DFT results

At the r2SCAN+U level, MoO3 (space group P-62m) (element: O, face: (0 0 1)) shows an energy to create one oxygen vacancy on a crystal facet of 3.24 eV.